Calculated properties

La in place of Hf at the 180° domain wall on (010) in polar orthorhombic (Pca21) HfO2 (with the tetragonal pattern kept and the polar layers in register, at -2% biaxial strain across the polar axis, charge -1, defect at (0, 0, 0) of the non-polar parent's cell, one defect per 52 Å² of wall) was studied in r²SCAN+rVV10, where its shortest bond of La (at its best place at the wall) equals 2.29 Å, its Bader charge of La (at its best place at the wall) equals 2.14 e, its shortest bond of La (in its preferred domain) equals 2.20 Å and its Bader charge of La (in its preferred domain) equals 2.13 e.